Computed values

HSE06 gives Pb substituting for In (next to 4 Ca, 2 Ga and 6 In) in ordered CaIn2.5Ga0.5 [I4/mmm, tetragonal] (1 out of 20) an electronic density of states near the Fermi level (within about 0.4 eV) of 0.432 states/eV per atom.

r2SCAN gives S substituting for Se (next to 4 Ag and 2 Bi) in Ag3BiSe4 [C2/m, monoclinic] (1 out of 16) an electronic density of states near the Fermi level (within about 0.4 eV) of 0.397 states/eV per atom.

PBEsol gives the neutral Ba self-interstitial in Ba5Sr4Ca4 [P-1, triclinic] (26 atoms per supercell) (remark: doubtful: the cells may differ in a second way, such as a distortion that only some of them made, so their differences needn't come from the stated change) an electronic density of states near the Fermi level (within about 0.4 eV) of 1.378 states/eV per atom.

r2SCAN predicts that W substituting for Hf in HfCo4Ga3 [P4/mmm, tetragonal] (1 out of 4) has an electronic density of states near the Fermi level (within about 0.4 eV) of 0.457 states/eV per atom, a spin polarisation near the Fermi level of 27.01 %, a total magnetization of the cell of 9.447 μB and a maximum spin magnetic moment on a single atom of 0.748 μB.

SG4 gives Zr3NbCu2 [P4/mmm, tetragonal] an electronic density of states near the Fermi level (within about 0.4 eV) of 1.144 states/eV per atom.

PBEsol gives Ni substituting for Al in Nb2AlC MAX phase [P6_3/mmc, hexagonal] (1 out of 8) an electronic density of states near the Fermi level (within about 0.4 eV) of 0.447 states/eV per atom.

r2SCAN+SOC gives a neutral Sn antisite on the Ge site (next to 3 Si and 1 Sn) in Sn2Si4C3Ge3 [P1, triclinic] (24 atoms per supercell) an electronic density of states near the Fermi level (within about 0.4 eV) of 0.184 states/eV per atom.

r2SCAN gives Sr2Ti2Bi2OF2 [Fmmm] an electronic density of states near the Fermi level (within about 0.4 eV) of 0.330 states/eV per atom.

HSE06 gives As substituting for Al (11-fold site) in δ-Al3Ni2 (1 out of 18) an electronic density of states near the Fermi level (within about 0.4 eV) of 0.197 states/eV per atom.

SCAN+rVV10 predicts that Mn2Pd4InSn [R-3m] has an electronic density of states near the Fermi level (within about 0.4 eV) of 0.377 states/eV per atom, a spin polarisation near the Fermi level of -16.20 % and a maximum spin magnetic moment on a single atom of 4.151 μB.

GAM gives YSc2Pd4Zn [R-3m] an electronic density of states near the Fermi level (within about 0.4 eV) of 0.730 states/eV per atom.

PBEsol gives a neutral Ni antisite on the Si site (next to 2 Co, 5 Ni and 6 Si) in CoNi3Si4 [R3, rhombohedral] (32 atoms per supercell) an electronic density of states near the Fermi level (within about 0.4 eV) of 0.358 states/eV per atom.

r2SCAN+D3(BJ)-ATM predicts that a neutral Ti antisite on the Nb site (next to 4 Nb and 10 Ti) in Ti5Nb5Mo2 [C2/m, monoclinic] (36 atoms per supercell) has an electronic density of states near the Fermi level (within about 0.4 eV) of 1.367 states/eV per atom.

PBEsol predicts that a neutral Zr antisite on the Sb site in Zr6IrSb2 [P31m, trigonal] (27 atoms per supercell) has an electronic density of states near the Fermi level (within about 0.4 eV) of 0.910 states/eV per atom.

HSE06 predicts that Ti2Cu3Al3 [Pmmm] has an electronic density of states near the Fermi level (within about 0.4 eV) of 0.538 states/eV per atom.

v2-sregTM gives Cu3SeSCl2 [C2, monoclinic] an electronic density of states near the Fermi level (within about 0.4 eV) of 0.849 states/eV per atom.

LDA predicts that a neutral Si-on-Ni antisite in MnP-type NiSi [Pnma] (32-atom cell) has an electronic density of states near the Fermi level (within about 0.4 eV) of 0.342 states/eV per atom.

HSE06 gives Zr substituting for Ta (site 1 of 2) in TiTaC [R3m, rhombohedral] (1 out of 8) an electronic density of states near the Fermi level (within about 0.4 eV) of 0.425 states/eV per atom.

vdW-DF3-opt2 gives W2Mo2Si6GeC9 [Cm, monoclinic] (long dopant–dopant distance) an electronic density of states near the Fermi level (within about 0.4 eV) of 0.393 states/eV per atom.

r2SCAN+SOC predicts that Ca3Cu4Ga4 [I-43m] has an electronic density of states near the Fermi level (within about 0.4 eV) of 0.418 states/eV per atom.

r2SCAN-L predicts that a neutral Hf vacancy (site 2 of 2) in YSc2Hf3N6 [C2/m] (36-atom cell) has an electronic density of states near the Fermi level (within about 0.4 eV) of 0.195 states/eV per atom.

HISS predicts that Nb substituting for Ti (site 1 of 2) in Ti2VMoC4 [R3m, rhombohedral] (1 out of 8) (remark: doubtful: the cells may differ in a second way, such as a distortion that only some of them made, so their differences needn't come from the stated change) has an electronic density of states near the Fermi level (within about 0.4 eV) of 0.195 states/eV per atom.

r2SCAN predicts that a neutral missing Sc atom in ScSnO2 [R-3m, rhombohedral] (28 atoms per supercell) has an electronic density of states near the Fermi level (within about 0.4 eV) of 0.153 states/eV per atom.

WC predicts that ordered LaGa0.5Al3.5 [P-4m2, tetragonal] has an electronic density of states near the Fermi level (within about 0.4 eV) of 0.488 states/eV per atom.